We ran r²SCAN on the (0 0 1) Hf₃CN₂ surface (Immm, no. 71) (top layer HfN, then HfC) and found that its surface energy per unit area is 2.69 J/m².

When N on O's site in K2Ge(IO3)6 (R-3) (site 18f at 0.08 0.16 0.1) is calculated with r²SCAN with HSE06 band edges, the (3+/2+) CTL above the VBM is 1.16 eV, the (3+/2+) CTL below the CBM is 3.37 eV, the (0/-) CTL above the VBM is 1.83 eV and the (0/-) CTL below the CBM is 2.70 eV.

We ran r²SCAN on the (1 1 0) surface plane of barium calcium ruthenium oxide (Ba₂CaRuO₆) (Fm3̄m, no. 225) (top layer 2 O, then Ba₂CaRuO₂) and found that its isotropic part of the surface stress tensor (positive for tension) is 0.1 N/m.

We ran r²SCAN on the (1 1 0) surface plane of Sc-Pt-Bi compound ScPtBi (F4̄3m, no. 216) (top layer ScPtBi, then ScPtBi) and found that its surface energy per unit area is 1.13 J/m².

We ran r²SCAN on Ca2SnO4 (Pbam) and found that its energy above the convex hull is 0.0 meV per atom, its cohesive energy of the solid is 5.42 eV per atom, its mass density is 4.79 g cm⁻³ and its DFT+SOC formation energy is -2.728 eV per atom.

When the (111) surface of Cu2CdSiTeS3 (Cm) (ending in S over Si and, on the other side, ending in Cu over S) is calculated with r²SCAN, the surface energy averaged over both terminations is 0.40 J/m² and the mean tensile surface stress τ (in-plane average) is 0.1 N/m.

We ran HSE06 on HfP2Se6 (R3) and found that its theoretical monolayer band gap is 2.67 eV.

When the (101̄0) surface plane of zirconium nickel arsenide (Zr₆NiAs₂) (P6̄2m, no. 189) (top layer Zr, then As) is calculated with r²SCAN, the isotropic part of the surface stress tensor (positive for tension) is -0.1 N/m.

When diffusion of O-site N via O vacancies in alumina (Al₂O₃) (R3̄c, no. 167) (corundum, q=+1) is calculated with HSE06, the three-dimensional migration energy is 2.57 eV and the highest saddle-point energy for solute jumps is 1.74 eV.

We ran r²SCAN on the (0 0 1) scheelite-type sodium perrhenate surface (top layer 2 O, then NaRe, from the bulk band edges) and found that its electron affinity is 4.35 eV.

When a Mg-on-Ga substitution (MgGa) in ordered Ga₀.₂Al₀.₈P (Imm2, no. 44) is calculated with HSE06 (remark: further charges may be stable), the (0/-) CTL above the VBM is 0.14 eV and the (0/-) CTL below the CBM is 2.13 eV.

We ran r²SCAN with HSE06 band edges on a missing Po atom (VPo) in LaHPo (P6̄m2, no. 187) (remark: further charges may be stable) and found that its ZPL energy for electron capture by the +2 charge state is 1.21 eV, its relaxation energy E_rel (electron capture, initial charge +2) is 0.22 eV, its average phonon energy ⟨ħω⟩ for electron trapping at a defect of charge +2 is 41 meV, its lower-bound Huang-Rhys factor for capture of an electron by the defect with charge +2 is 5.3, its classical barrier height Eb for radiationless electron capture at defect charge +2 is 1.14 eV and its peak photon energy emitted if electron capture by the +2 charge state is radiative is 0.99 eV.

When the (103) surface of Ba6Bi3O2 (I4/mmm) (ending in Bi over 2 Ba) is calculated with r²SCAN+rVV10, the surface energy per unit area is 0.59 J/m².

We ran r²SCAN+rVV10 on the (1 0 2) surface plane of magnesium cadmium zinc selenide (MgCd₂ZnSe₄) (I4̄, no. 82) (top layer Se, then MgCd₂ZnSe₃, from the bulk band edges) and found that its electron affinity is 4.43 eV.

We ran r²SCAN on the (110) surface of ZnPdGaO4 (C2/m) (ending in Zn over 4 O) and found that its work function Φ is 5.99 eV.

When the random-alloy phase of NiₓZn₁₋ₓPt (x = 0.25) (P4/mmm, no. 123) is calculated with r²SCAN, the average first-neighbour Ni–Ni interatomic distance is 2.78 Å, the mean nearest-neighbour Ni–Zn distance is 2.79 Å, the mean nearest-neighbour Ni–Pt distance is 2.64 Å, the average first-neighbour Zn–Zn interatomic distance is 2.85 Å and the mean nearest-neighbour Zn–Pt distance is 2.65 Å.

We ran r²SCAN with HSE06 band edges on a missing N atom (VN) in Hf₃O₃N₂ (Cmcm, no. 63) (at the allowed chemical potentials that minimize its formation energy) (remark: further charges may be stable) and found that its defect formation energy at the valence band maximum (q = -3) is 16.21 eV.

We ran r²SCAN on the (1 0 0) surface plane of zinc hafnium oxide (Zn₂HfO₄) (C2/m, no. 12) (top layer Zn, then O) and found that its theoretical surface band gap is 3.32 eV.

When the (0 1 0) surface plane of vanadium gallium nitride (V₃GaN) (Cmcm, no. 63) (top layer Ga, then 2 V) is calculated with r²SCAN, the isotropic part of the surface stress tensor (positive for tension) is 2.1 N/m.

We ran HSE06 on a B-on-Si substitution next to a H interstitial (B(Si)–Hᵢ) in beta-silicon nitride and found that its magnetic moment (q = 0) is 0 μB and its magnetic moment (q = -2) is 0 μB.

We ran r²SCAN with HSE06 band edges on interstitial O in ferroelectric LiTaO3 (R3c) and found that its (+/0) CTL above the VBM is 1.52 eV, its (+/0) CTL below the CBM is 3.86 eV, its (0/2-) CTL above the VBM is 2.79 eV and its (0/2-) CTL below the CBM is 2.59 eV.

When a neutral missing Ni atom (VNi) in trirutile-type nickel antimonate (μ_Ni at the Ni-rich limit) is calculated with r²SCAN+U, the defect formation energy is 6.47 eV.

We ran r²SCAN with HSE06 band edges on a H interstitial (Hᵢ) in rhombohedral lanthanum gallate (R3̄c, no. 167) and found that its (+/-) CTL above the VBM is 4.09 eV and its (+/-) CTL below the CBM is 1.38 eV.

We ran r²SCAN+rVV10 with HSE06 band edges on a native S interstitial (Sᵢ) in bismuth indium sulfide (BiInS₃) (Pnma, no. 62) (at the allowed chemical potentials that minimize its formation energy) (remark: further charges may be stable) and found that its defect formation energy at the valence band maximum (q = +4) is -1.81 eV, its defect formation energy at the valence band maximum (q = +3) is -0.86 eV, its defect formation energy at the valence band maximum (q = +2) is -0.75 eV, its defect formation energy at the valence band maximum (q = +1) is 0.52 eV, its defect formation energy at the valence band maximum (q = 0) is 1.11 eV and its defect formation energy at the valence band maximum (q = -2) is 6.07 eV.